Calculated properties

CdNbPt2 (P4/mmm)
functional: DFT-LDA
elastic constant C33: 306.0 GPa
elastic constant C44: 96.14 GPa
Poisson's ratio (Hill average): 0.319
longitudinal speed of sound in a polycrystal: 4.606 km/s
transverse speed of sound in a polycrystal: 2.374 km/s
elastic Debye temperature: 314.7 K

rhombohedral NiCoO2 (R-3m, #166), +1.2% biaxial strain in the (0001) plane
functional: rigid-ion Morse (force field)
volume: 13.5 Å³/atom